Pd6Ag5Sn in P2/m, neutral Pd vacancy (next to 6 Ag, 4 Pd and 2 Sn), 24-atom cell, from the pure elements
functional: r2SCAN
defect formation enthalpy ΔHf: 1.05 eV